Cd2TeSe [Cmmm]; HSE06; calculated E$_g$ (direct): 1.59 eV
Bi2O(SeO3)(SeO4) [P21/c]; HSE06+D3; calculated E$_g$ (direct): 4.32 eV; calculated fundamental gap including spin–orbit effects: 3.49 eV; volumetric mass density: 6.86 g/cm3; formation energy with respect to competing phases: 65 meV atom⁻¹
orthorhombic Rb$_2$HgF$_4$ [Cmce, #64]; HSE06; calculated E$_g$ (direct): 3.73 eV
monoclinic CaO$_2$ [C2/c, #15]; HSE06; calculated E$_g$ (direct): 5.84 eV
cubic WFeGe [F$\bar{4}$3m, #216]; HSE06; calculated E$_g$ (direct): 1.79 eV
monoclinic GeTeS [P2$_1$/c, #14]; HSE06; calculated E$_g$ (direct): 1.99 eV; calculated fundamental gap including spin–orbit effects: 1.76 eV
hexagonal Lu$_2$In$_4$O$_9$ [P6$_3$cm, #185]; HSE06; calculated E$_g$ (direct): 2.94 eV
trigonal YSiTe$_3$ [P$\bar{3}$1m, #162]; HSE06+D3; calculated E$_g$ (direct): 1.57 eV; calculated fundamental gap including spin–orbit effects: 0.87 eV; volumetric mass density: 5.40 g/cm3; formation energy with respect to competing phases: 14 meV atom⁻¹